Calculated properties

Within r²SCAN, interstitial C in HfN (space group Fm-3m) (most stable site, C takes a site of N and pushes that atom out, C next to 6 Hf and 1 N, host N displaced off the lattice sites) is found to have a vibrational energy ħω of C in the fixed host (lowest of three modes) of 80 meV, a vibrational energy ħω of C in the fixed host (middle of three modes) of 80 meV and a vibrational energy ħω of C in the fixed host (highest of three modes) of 85 meV.
Within r²SCAN, C trapped at a vacancy of B in HfB2 (space group P6/mmm) (C next to 3 B) is found to have a vibrational energy ħω of C in the fixed host (lowest of three modes) of 59 meV, a vibrational energy ħω of C in the fixed host (middle of three modes) of 71 meV and a vibrational energy ħω of C in the fixed host (highest of three modes) of 71 meV.